Simulation summary

triclinic CdGaAlSTe2Se (space group P1) | r2SCAN+D3(BJ) (remark: doubtful: it includes the strain energy of another functional's geometry) | mixing energy relative to CdGaAlSSe3 and CdGaAlSTe3 in the P1 structure 5.032 meV/atom